Computed values

formula, space group, case, theory, remark, directionally averaged hole effective mass (harmonic mean) [mₑ]
ZnGa2GeO6, R3, -, WC, -, 1.969
InSeS, P21/c, -, r2SCAN, -, 0.969
ordered Sn0.5Ge0.5O2, Cmmm, ε_biax = +1.2% in the (100) plane, vdW-DF-C09, -, 1.393
Rb3SbF6, R3, +2% biaxial strain in the (0001) plane, PBEsol, doubtful, 5.597